r²SCAN+rVV10 predicts that a neutral W vacancy (site 3 of 3) in W3MoO8 (Cm) (36-atom cell, from the pure elements) (remark: doubtful: it includes the strain energy of another functional's geometry) has a formation enthalpy of 0.60 eV.
DFT (PBEsol) gives a neutral Cu vacancy (next to 10 Cu and 2 Pt) in PtCu8 (I4/mmm) (27-atom cell, Cu-rich) a formation enthalpy of 1.40 eV.
OFR2 gives a neutral Ga vacancy (site 3 of 3) in Ir6CoGa5 (Immm) (24-atom cell, from the pure elements) (remark: doubtful: it includes the strain energy of another functional's geometry) a formation enthalpy of 1.91 eV.
r2SCAN meta-GGA gives a neutral H interstitial in Pt5S5Se3Te2 (P3m1) (45-atom cell, from the pure elements) (remark: doubtful: it includes the strain energy of another functional's geometry) a formation enthalpy of 0.72 eV.
SevenNet-0 (machine-learned potential) predicts that a neutral vacancy on the Sc sublattice (site 1 of 2) in ordered Sc$_{0.8}$In$_{0.2}$N (No. 166) (30-atom cell, from the pure elements) has a formation enthalpy of 7.20 eV.
WC predicts that a neutral Zn self-interstitial in Ga1 Sr1 Zn3 (No. 107) (25-atom cell, from the pure elements) (remark: doubtful: it includes the strain energy of another functional's geometry) has a formation enthalpy of 1.08 eV.
DFT-LDA predicts that a neutral O vacancy (next to 1 Sn and 3 Zn) in Zn4SnGeO8 (C2/m) (28-atom cell, from the pure elements) (remark: doubtful: it includes the strain energy of another functional's geometry) has a formation enthalpy of 4.13 eV.
r²SCAN+rVV10 predicts that a neutral Sr vacancy in Sr3LaFe4O12 (Im-3m) (40-atom cell, from the pure elements) (remark: doubtful: it includes the strain energy of another functional's geometry) has a formation enthalpy of 8.04 eV.
HSE06 hybrid DFT predicts that a neutral vacancy on the Sr sublattice in Cu2 Ni1 Sr1 (No. 160) (32-atom cell, from the pure elements) (remark: doubtful: it includes the strain energy of another functional's geometry) has a formation enthalpy of 2.43 eV.
DFT (PBEsol) predicts that a neutral Zn vacancy in Sc4AgCu2Zn (R-3m) (32-atom cell, from the pure elements) has a formation enthalpy of 1.43 eV.
HSE06 hybrid DFT predicts that neutral Ti on the Cr site in Cr1 Rh1 Ti2 (No. 123) (32-atom cell, from the pure elements) (remark: doubtful: it includes the strain energy of another functional's geometry) has a formation enthalpy of -1.05 eV.
DFT (PBEsol) gives a neutral Ti vacancy in TiWMn4 (F-43m) (24-atom cell, from the pure elements) a formation enthalpy of 3.97 eV.
SevenNet-l3i5 (machine-learned potential) gives a neutral Al vacancy in Ti2Al (P-62m) (36-atom cell, Al-rich) a formation enthalpy of 2.36 eV.
DFT (PBEsol) predicts that a neutral vacancy on the In sublattice in Au2 In1 Mg3 (No. 26) (24-atom cell, from the pure elements) has a formation enthalpy of 0.84 eV.
r2SCAN meta-GGA predicts that a neutral Cu self-interstitial in Co2 Cu1 Te4 (No. 141) (28-atom cell, from the pure elements) has a formation enthalpy of 0.88 eV.
MACE-MPA-0 (machine-learned potential) predicts that neutral Sc on the Bi site in Bi1 Sb1 Sc2 Ti2 (No. 107) (30-atom cell, from the pure elements) has a formation enthalpy of 2.70 eV.
MACE-MPA-0 (machine-learned potential) predicts that a neutral He interstitial in Al2TaNbO8 (Cm) (36-atom cell, from the pure elements) has a formation enthalpy of 0.22 eV.
MACE-MPA-0 (machine-learned potential) predicts that neutral In on the Ge site in Au1 Ge2 In3 Sr3 (No. 157) (27-atom cell, from the pure elements) has a formation enthalpy of 0.44 eV.
r2SCAN meta-GGA gives neutral Ni on the P site in Ni4 P2 Zr1 (No. 136) (28-atom cell, from the pure elements) a formation enthalpy of 2.98 eV.
DFT-LDA gives a neutral vacancy on the Ca sublattice in Al3 Ca2 Ir2 (No. 12) (28-atom cell, from the pure elements) (remark: doubtful: it includes the strain energy of another functional's geometry) a formation enthalpy of 3.16 eV.
r2SCAN meta-GGA gives a neutral O self-interstitial in AgAlO$_{2}$ (silver aluminum oxide) (No. 122) (32-atom cell, from the pure elements) a formation enthalpy of 1.44 eV.
r²SCAN+D3(BJ) gives a neutral Al vacancy (site 2 of 2) in Ba2RuAlO6 (R-3m) (40-atom cell, from the pure elements) (remark: not the ground state) a formation enthalpy of 8.67 eV.
r2SCAN meta-GGA predicts that a neutral vacancy on the Te sublattice (site 6 of 8) in Be4 Cd1 Te8 Zn3 (No. 156) (48-atom cell, from the pure elements) has a formation enthalpy of 1.36 eV.
vdW-DF-cx predicts that a neutral Ca vacancy (site 2 of 2) in Ca2AgO6I (R3) (30-atom cell, from the pure elements) (remark: doubtful: it includes the strain energy of another functional's geometry) has a formation enthalpy of 9.12 eV.
DFT (PBEsol) gives a neutral vacancy on the Sb sublattice (site 5 of 5) in As3 Ga4 In4 Sb5 (No. 25) (32-atom cell, from the pure elements) (remark: doubtful) a formation enthalpy of 2.08 eV.
DFT-LDA gives a neutral Te vacancy in Ga2Se2Te (Cc) (40-atom cell, from the pure elements) (remark: doubtful: it includes the strain energy of another functional's geometry) a formation enthalpy of 2.34 eV.
HSE06 hybrid DFT predicts that neutral Zn on the Fe site (14-fold site) in Fe8 Zn1 (No. 139) (27-atom cell, Zn-rich) (remark: doubtful: it includes the strain energy of another functional's geometry) has a formation enthalpy of 0.34 eV.
optB88-vdW gives a neutral vacancy on the In sublattice (site 1 of 4) in As1 Ga4 In4 P7 (No. 1) (32-atom cell, from the pure elements) (remark: doubtful: it includes the strain energy of another functional's geometry) a formation enthalpy of 2.81 eV.
r2SCAN meta-GGA gives a neutral N-on-C antisite in Ti6CN (P-31c) (48-atom cell, from the pure elements) a formation enthalpy of -2.31 eV.
MACE-MPA-0 (machine-learned potential) predicts that a neutral vacancy on the Ti sublattice in O1 Sn2 Ti6 (No. 164) (27-atom cell, from the pure elements) has a formation enthalpy of 1.36 eV.
DFT (PBEsol) predicts that a neutral vacancy on the Sc sublattice (14-fold site) in O1 Sc4 (No. 221) (35-atom cell, O-rich) has a formation enthalpy of 0.50 eV.
HSE06 hybrid DFT gives a neutral vacancy on the Sn sublattice (site 1 of 2) in Cl1 F3 Sn2 (No. 198) (24-atom cell, from the pure elements) a formation enthalpy of 1.97 eV.